First-principles data

Compound & Symmetry & System & Method & Remark & Refractive index (RI) & Birefringence & experiment \\
\hline
CoNb2O6 & Pbcn & - & BLYP & of the electrons alone, at long wavelengths & 2.67 & 0.251 & - \\
monoclinic Ga$_2$O$_3$ & - & on the r2SCAN structure & r²SCAN with independent particles and r²SCAN's gap, at long wavelengths & - & 1.93 & 0.0231 & refractive index = 1.95 (β, at 589 nm) \\
NaClO$_3$ & P2$_1$3, #198 & - & DFT (PBEsol) & of the electrons alone, at long wavelengths & 1.55 & 0.000 & refractive index = 1.513 (at 656.3 nm, 298 K) \\
Ag6Mo10O33 & P-1 & on the r2SCAN+D4 structure & r2SCAN meta-GGA & of the electrons alone, at long wavelengths & 2.26 & 0.167 & - \\